Formula & Symmetry & Case & Theory & Remark & Result \\
\hline
α-quartz SiO2 & - & complex formed by Hf on the Si site and an O interstitial, charge +2, spin 1, about C1 symmetry & r2SCAN on HSE06 geometries & - & net spin magnetization summed over all Hf sites 0.00 electrons; net spin magnetization summed over all O sites 1.98 electrons; net spin magnetization summed over all Si sites 0.02 electrons \\
SiO2/4H-SiC(11-20) system with nitrogen incorporation & - & added C atom (bonded to 1 N at 1.56 Å and 3 C at 1.63 to 1.71 Å; 2.3 Å into the 4H-SiC from the interface) at C on Si's site (charge 0; 2.3 Å into the 4H-SiC from the interface) in a stack & r2SCAN ΔSCF on HSE06 geometries & atoms' shifts narrowly missed their lab check; one small model of the interface & C 1s CLS vs. the mean BE inside defect-free 4H-SiC 4.23 eV \\
gaseous GeMe3(NH2) & - & name: aminotrimethylgermane & binary-encounter-Bethe (BEB) theory on G0W0 levels//ωB97X-D3(BJ) & not checked against measurements & total cross section for ionization by electron impact at 70 eV 16.3 Å²; total cross section for ionization by electron impact at 100 eV 15.6 Å²; total cross section for ionization by electron impact at 200 eV 12.1 Å²; total cross section for ionization by electron impact at 500 eV 6.97 Å²; total cross section for ionization by electron impact at 1000 eV 4.19 Å² \\
Co substitution for Si at the (101) TB in MnP-type NiSi & - & one solute atom per 1.01 nm² & PBEsol & not checked against measurements; the solute relaxes over 1 Å off that site & solute segregation energy to the energetically preferred site from a substitutional site in bulk NiSi (negative if bound) -0.27 eV \\
rock salt ZnO with Sn on 2.08% of the cation sites and compensating vacancies on 2.08% of the cation sites & - & stress-free, one quasi-random Zn46SnO48 cell & HSE06 on r2SCAN+rVV10 geometries & this method missed its lab check & calculated VBM–CBM gap (counting any defect levels) 2.7 eV \\
TiBr4 on Si-terminated C54 TiSi2(111) with 17.6 preadsorbed H atoms per nm² & - & 1.36 nm² cell & r2SCAN+rVV10//rev-vdW-DF2 & the same calculation in rev-vdW-DF2 missed its lab check on clean surfaces; the surface itself rearranges; an adsorbed state may be short-lived; the layer has a lower arrangement that the search missed; the search may have missed a lower arrangement of the layer; may include a further rebuilding of the surface & Ead (negative = bound) -0.53 eV \\
fluorinated β-Ga2O3(010), with 2.9 terminal F and 8.7 bridging F per nm² & - & surface Ga atom (bonded to 2 O and 2 F, and to Cl of the adsorbate; 1.2 Å below the adsorbate-free surface's top heavy atom; one of 2 alike) beside reacted SiMe3Cl (split into C3H9Si (on F) and Cl (on Ga)), coverage 0.73 per nm² & HSE06 ΔSCF on r2SCAN+rVV10 geometries & its lab check passed, but had no case like this; the surface is metastable, as it has a lower form; its calibration, in a metal, may not carry over; other products may be lower & Ga 2p3/2 BE (vs. E_vac of the adsorbate-free surface, one-point calibration to experiment) 1125.69 eV \\
GaN(10-10) with one OH on each top Ga and one H on each top N, after adsorption of 6.1 HCl per nm² & - & reaction HCl(g) → HCl(surface, split or whole), 0.99 nm² cell & HSE06//r2SCAN+rVV10 & not checked against measurements; a rebuilt layer, which a real surface needn't reach & cumulative average reaction energy up to this coverage, starting from zero -0.90 eV; mean reaction energy between 4.1 nm⁻² and this coverage -0.76 eV \\
the reaction AlBr3* → AlBr2* + Br* on Al-terminated D023-ZrAl3(110) & - & - & optB88-vdW//rev-vdW-DF2 & this method puts whole depositions too far uphill & surface reaction energy ΔE, each adsorbate in its own cell -0.11 eV \\
bixbyite In2O3 & Ia-3 & complex formed by Zn on the In site and H in an interstitial position, on the In site with 6 O neighbours at a mean 2.19 Å, net spin 1 μB at charge +1 and 0 μB at charge 0, in a metastable form at charge 0 & HISS & such values missed their lab check & free-to-bound emission linewidth at 0 K (electron capture in charge state +1) 0.50 eV \\
one Ti atom adsorbed on the Rh(111) slab with an applied equibiaxial tensile strain of 3% & - & - & PBEsol & not checked against measurements & adatom migration barrier for hopping in the most favourable direction 0.312 eV \\
the reaction N2H4* → NH2NH* + H* on Ru(10-15) precovered with 1.8 (EtCp) per nm² & - & 1.69 nm² cell & harmonic transition-state theory on RPBE//rev-vdW-DF2 & any barrier to entering the layer is left out & log10 of the probability of reaction per impinging gas molecule at 300 °C, provided the layer does not block it -5.3 \\
a-In–Ga–Zn–O with cation ratio In:Ga:Zn = 3:1:2 & - & O atom (bonded to 2 In and 1 Ga; 3.43 Å from the defect) at an O vacancy holding one H (charge -1; as H on metal; the missing O was bonded to 1 In and 3 Zn; nearest metals Zn at 1.7 Å, Zn at 1.9 Å, In at 2.0 Å, Zn at 2.1 Å and Zn at 3.3 Å) & HSE06 on r2SCAN geometries & such values missed their lab check; a learned potential made the glass; it may ionize in a larger cell; metals trap two of the electrons, and in HSE06 such forms are almost never as stable as charge +1 & ¹⁷O QCC (C_Q) 4.80 MHz \\
amorphous In-Ga-Zn oxide (In:Ga:Zn = 2:1:3) & - & Zn atom (bonded to 4 O; 3.81 Å from the defect) at an O vacancy holding two H (charge 0; as two H on metals; the missing O was bonded to 4 In; nearest metals In at 2.2 Å, In at 2.3 Å, In at 2.4 Å, In at 2.8 Å and Zn at 3.0 Å) & LAK on r2SCAN geometries & such values missed their lab check; a learned potential made the glass & electric quadrupole interaction constant C_Q(⁶⁷Zn) 27.7 MHz \\
gaseous LaCl2(NHMe) & - & name: dichloro(methylamido)lanthanum & binary-encounter-Bethe (BEB) theory on G0W0 levels//ωB97X-D3(BJ) & not checked against measurements & total cross section for ionization by electron impact at 10 eV 0.132 Å²; total cross section for ionization by electron impact at 12 eV 1.07 Å²; total cross section for ionization by electron impact at 15 eV 3.91 Å²; total cross section for ionization by electron impact at 20 eV 8.21 Å²; total cross section for ionization by electron impact at 30 eV 13.7 Å²; total cross section for ionization by electron impact at 50 eV 18.0 Å² \\
clean Si(001)-2x1, rebonded SB-stepped & - & reaction NH3(g) → NH2* + H* (dissociative adsorption) at the two atoms of the upper terrace's last dimer (bare Si and bare Si), 4.73 nm² cell & RPBE//r2SCAN+rVV10 & not checked against measurements; the steps were kept buckled, though a level form with spins is lower in some methods & adsorption energy prior to reaction, negative for binding -1.08 eV; product energy referenced to the separated reactants -1.66 eV \\
amorphous HfO2 on amorphous InGaZn4O7 & - & O vacancy (charge +2; 2.0 Å into the amorphous InGaZn4O7 from the interface; nearest its centre are O at 0.8 Å, Ga at 1.8 Å and Zn at 2.1 Å) in a stack & PBEsol on HSE06 geometries & atoms' shifts narrowly missed their lab check; one small model of the interface; includes a wider rearrangement of the stack; atoms move off their sites & defect-induced O 1s core-level binding energy shift (initial-state approximation, mean of 2 atoms at 2.9 Å from the defect centre) 0.43 eV; defect-induced initial-state In 3d core-level shift for one atom 3.1 Å from the defect center 0.56 eV; defect-induced initial-state O 1s core-level shift for one atom 3.1 Å from the defect center 0.54 eV; defect-induced initial-state Zn 2p core-level shift for one atom 3.1 Å from the defect center 0.09 eV; defect-induced initial-state O 1s core-level shift for one atom 3.2 Å from the defect center 0.44 eV; defect-induced initial-state O 1s core-level shift for one atom 3.3 Å from the defect center 0.26 eV \\
bimolecular gas-phase insertion step SiHCl + SiCl(CH3)3 → CH3Si(CH3)2SiHCl2 & - & - & ωB97M-V//ωB97X-D3(BJ) & - & Eckart tunneling correction factor for the highest transition state at 100 °C 1; Eckart tunneling correction factor for the highest transition state at 200 °C 1; Eckart tunneling correction factor for the highest transition state at 300 °C 1; Eckart tunneling correction factor for the highest transition state at 400 °C 1 \\
gaseous Co(NCMe) & - & name: (acetonitrile)cobalt & ωB97M-V//ωB97X-D3(BJ) & not checked against measurements; a ground state's spin is unsure; spin-contaminated & adiabatic ionisation potential (AIP) 5.40 eV \\
gas-phase formation of WO2(CH3)Cl and In(CH3)2Cl from WO2Cl2 and In(CH3)3 via ligand exchange & - & - & PW6B95-D3(BJ)//ωB97X-D3(BJ) & not checked against measurements; DFT didn't confirm the whole path; a lower saddle may exist; part of the path wasn't followed, so the barrier may be higher & enthalpy barrier at 298 K for the singlet channel relative to the free reactants -15.3 kJ/mol \\
one F atom replacing one O atom in amorphous Ga-Zn oxide (Ga:Zn atomic ratio 2:1) & - & at an O site originally bonded to Ga at 1.85 Å, Ga at 2.03 Å, Zn at 2.12 Å, Zn at 2.15 Å & HSE06 & a learned potential made the glass; not checked against measurements; one site in one model & Fermi level, counted upwards from the conduction band minimum, at which the ion takes two electrons and parts into a neutral O vacancy and a distant ion (charge +1) 0.37 eV \\
a-Ta2O5 at a surface coverage of 4.7 OH/nm² & - & reaction O-H* + Hf(NEtMe)4 → O-Hf(NEtMe)3* + HNEtMe (first ligand exchange), 1.27 nm² cell & HSE06-D3(BJ)//r2SCAN+rVV10 & r2SCAN+rVV10 missed its lab check on barriers; no saddle was found; one patch of a glass that a learned potential made & overall barrier for reaction and desorption, taken as the largest uphill energy difference from any earlier to any later state 0.76 eV \\
hydroxylated α-Al2O3(0001) surface with 15.3 bridging OH groups per nm² & - & C atom (in C13H17HfO; bonded to H, 2 C and Hf; C-C 1.45 to 1.46 Å, C-Hf 2.49 Å) of the adsorbed product of the step O-H* + Hf(MeCp)2Me(OMe) → O-Hf(MeCp)2(OMe)* + CH4, coverage 0.73 per nm² & HSE06 ΔSCF on r2SCAN+rVV10 geometries & not checked against measurements; the product may have lower forms & core-level C 1s binding-energy shift (relative to C bonded to H, 2 C and Hf in gaseous Hf(MeCp)2Me(OMe), a mean over 4 such atoms) -2.85 eV \\
ferroelectric orthorhombic HfO2 & - & complex formed by C on the O site and Y on the Hf site, charge 0, spin 1/2, on the O site with 4 Hf at a mean 2.18 Å, about C1 symmetry, nucleus: Hf with 6 O at 2.06 to 2.24 Å and 1 C at 2.38 Å, 2.38 Å from the atom with the most spin & PBEsol on HSE06 geometries & the electron may be partly the host's own; the isotropic part lacks core polarization & A_iso(¹⁷⁷Hf) 66.6 MHz; dipolar ¹⁷⁷Hf hyperfine coupling constant T (A∥ = a_iso + 2T) 6.83 MHz \\
RhAl & Pm-3m & Zr on the Al site & PBEsol on r2SCAN geometries & not checked against measurements & heat of solution of zirconium (references: bulk Zr and bulk Al) 0.98 eV \\
acid dissociation [MoO2(C3H3O4)2(H2O)] ⇌ [MoO2(C3H2O4)(C3H3O4)(H2O)]⁻ + H⁺ in water & - & ligand, in any protonation state: malonate & PBE0-D3(BJ)/SMD//B3LYP-D4 with no outer waters and a literature proton hydration energy & the same calculation in ωB97M-V/SMD missed its lab check; the method's mean absolute error on like measurements is 4.1 log units & acid ionization constant (pK_a) at 25 °C -3.1 \\
perfect face-centred cubic Cu & - & pulled normal to (55-1) at 0 K with the lateral lattice held and no shear, in its smallest cell, which allows no slip, tension positive & PBEsol & - & normal component of stress at 0% extension 0.1 GPa; normal component of stress at 3% extension 6.6 GPa; normal component of stress at 6% extension 11.6 GPa; normal component of stress at 9% extension 15.5 GPa; normal component of stress at 12% extension 18.4 GPa; normal component of stress at 15% extension 20.0 GPa \\
ZB GaN containing 25% magnesium and 25% tin (cation basis) & - & stress-free, one quasi-random Ga24Mg12Sn12N48 cell & PBEsol & not checked against measurements & energy referenced to the wurtzite polymorph 16.7 meV per formula unit \\
ordered Hf0.5Zr0.5O2 & Pc & complex formed by F on the O site and F on the O site, polar orthorhombic phase, Hf and Zr in alternate (001) planes, charge -1, spin 1/2, on the O site with 1 Hf and 2 Zr at a mean 2.11 Å and the O site with 1 Hf and 2 Zr at a mean 2.11 Å, about C1 symmetry, nucleus: O with 2 Hf at 2.12 to 2.23 Å and 2 Zr at 2.12 to 2.26 Å, 3.85 Å from the atom with the most spin & HSE06 & this charge is never the stable one & ¹⁷O principal hyperfine coupling constant (smallest in magnitude) -6.02 MHz; ¹⁷O principal hyperfine coupling constant (middle by magnitude) -6.17 MHz; ¹⁷O principal hyperfine coupling constant (largest in magnitude) -17.6 MHz; core contribution to the ¹⁷O Fermi contact term 2.38 MHz \\
a Si dangling bond (backed by three Si) with added F near the interface of SiO2 on Si0.75Ge0.25(001) strained to Si & - & 0.8 Å into the Si0.75Ge0.25 from interface 2 & HSE06 & one site in one model & net magnetic moment (spin only) in charge state 0 0.00 μB; d(F–Si), shortest bond of the F atom, q = 0 1.609 Å; intrinsic atomic orbital (IAO) partial charge of F in charge state 0 -0.53 e \\
ZnO & - & complex formed by Ag on the Zn site and a Zn vacancy defect, net spin 1 μB at charge -2 and 0 μB at charge -3 & HSE06 & the pair isn't bound at some charges & (2-/3-) triple acceptor level above the valence band 2.36 eV; (2-/3-) triple acceptor level below the conduction band 0.18 eV \\
NH2OH + GeH(OH)2(GeH3) → GeH(OH)2(ONH2) + GeH4 (in water) & - & undissociated molecules at 1 mol/L in pure water, no explicit solvent & LC-ωPBE-D3(BJ)/SMD//B3LYP-D4 & checked against only a few measurements & ΔG at 25 °C -5.8 kJ/mol \\